Computed values

HfN6Zr5 (11-22) [#193]; DFT (PBEsol); workfunction 3.7 eV
Gd3InO6 [Ia-3]; hybrid DFT (HSE06); calculated smallest direct gap 3.71 eV; calculated E_gap with SO coupling 3.61 eV
Fe3NiSi [#198]; DFT (r2SCAN); volume per atom 12 Å³/atom
D019 Fe3Sn; DFT (r2SCAN); incompressibility 117 GPa
Ca5Co3O16Si4 [#2]; PBEsol+DMFT at 600 K, paramagnetic; largest equal-time local moment along one axis in DMFT 2.92 Bohr magnetons; largest long-lived local moment of the paramagnet along a single axis from dynamical mean-field theory 2.90 Bohr magnetons; calculated energy gap of the paramagnetic state from dynamical mean-field theory 4.78 eV
Al2LaPd2 (2 0 1) [#129]; DFT (r2SCAN); surface energy σ 1.3 J m⁻²
CaIO2Sb [#11]; r²SCAN+rVV10; incompressibility 51 GPa
Ni5Pd12Zn [Cmmm]; DFT (r2SCAN); density ρ 10.95 g/cm3; formation energy with respect to competing phases 8 meV per atom; cohesive energy 4.20 eV atom⁻¹; density of states at the Fermi energy 0.67 per eV per atom